DFT results

Within r2SCAN, heavily Zn-doped GaAlAs$_{2}$ (P-4m2) with 6.25% substitution on the Al sublattice (6.8×10²⁰ cm⁻³) (ordered alloy, periodic array of neutral dopants, at the undoped r2SCAN lattice, site symmetry -42m) (remark: not checked against measurements) is found to have a ⟨d$_{NN}$⟩ around Zn of 2.440 Å, a Zn off-center displacement of 0.00 Å and a mean NN distance d$_{NN}$ of the replaced atom (undoped host) of 2.454 Å.